Calculated properties

rocksalt BiY (Fm-3m), (001) slab, 12.7 Å film by revPBE => DOS within ~0.2 eV of E$_{F}$ 0.142 states/eV per atom
Tl2VCS (P-6m2) by r2SCAN meta-GGA => DOS within ~0.2 eV of E$_{F}$ 0.167 states/eV per atom, spin polarization ratio near the Fermi energy 43.08 %, highest spin moment of any atom 1.046 Bohr magnetons
ordered Hf$_{0.5}$Ti$_{0.5}$N (C2/m), (010) slab, 13.9 Å film by DFT-LDA => DOS within ~0.2 eV of E$_{F}$ 0.404 states/eV per atom
MoNbSe$_{4}$ (Pmmn), free-standing 2D crystal, 4 layers by PBE+D3(BJ) => DOS within ~0.2 eV of E$_{F}$ 0.588 states/eV per atom
C$_{2}$IrY (Amm2) by GGA-PBE => DOS within ~0.2 eV of E$_{F}$ 0.242 states/eV per atom, mean magnitude of the group velocity on the Fermi surface 4.139 10⁵ m/s
ordered Sn$_{0.5}$Ge$_{0.5}$Sb (I-42d) by r2SCAN meta-GGA => DOS within ~0.2 eV of E$_{F}$ 0.496 states/eV per atom
BiCrS2Br2 (Pmm2), sheet, 2 layers by vdW-DF2 (remark: doubtful: differences from other cells or methods may come from unequal k-meshes, smearings or other settings) => DOS within ~0.2 eV of E$_{F}$ 0.221 states/eV per atom
Zr2Fe (I4/mcm), (101) surface, 8.3 Å film by BLYP => DOS within ~0.2 eV of E$_{F}$ 1.248 states/eV per atom